DFT results

We ran LAK on Mg11Be12Al3Si23P47 (P1) and found that its magnetic moment is 0.00 μB per atom.

When CuB₂O₄ (I4̄2d) is calculated with r²SCAN (remark: the magnetic order is undecided), the magnetic moment is 0.10 μB per atom.

When Cs₂SnGeBr₆ (R3) is calculated with r2SCAN+rVV10, the magnetic moment is 0.00 μB per atom.

We ran r2SCAN+rVV10 on PbBi₂₅MnThTe₇Se₁₁S₃ (P1) (remark: the magnetic order is undecided) and found that its magnetic moment is 0.10 μB per atom.